DFT results

Compound & System & Theory & Remark & Result \\
\hline
oxygen vacancy (V_O) in low-density amorphous InGaZnO$_4$ (ρ = 5.53 g/cm³) & sample #1 (168 atoms), Fermi level at the CBM, relative to ½O$_2$ & r2SCAN & a learned potential made the glass; not checked against measurements & sum of the lowest formation energy and the long-range migration barrier, charge +2 3.69 eV \\
methylated amorphous SiO2 (a model of SiOCH), with 2.8 Si-CH3 and 1.4 OH per nm² & bis(acetylacetonato)dicarbonylruthenium adsorbed on a full inhibitor layer of bis(dimethylamino)dimethylsilane (bound by SiMe2(NMe2)2 + H* → SiC4H12N* + C2H7N; 0.7 per nm²), 1.45 nm² cell & transition-state theory on r2SCAN+rVV10 & not checked against measurements; one patch of a glass that a learned potential made; the slab may have a lower form; with estimated vibrations & activation energy for molecular desorption from the Arrhenius equation at 250 °C 0.70 eV; lg(A/s⁻¹) for desorption of the undissociated molecule, T = 250 °C 18.7; log10(k$_{des}$/s⁻¹) for molecular desorption at 150 °C 10.3; log10(k$_{des}$/s⁻¹) for molecular desorption at 250 °C 11.9; log10(k$_{des}$/s⁻¹) for molecular desorption at 350 °C 13.0 \\